r2SCAN run on La3Cu2In (P4/mmm) finished: reflection dip wavelength λ_dip = 650 nm, dip reflectivity R_dip = 53 %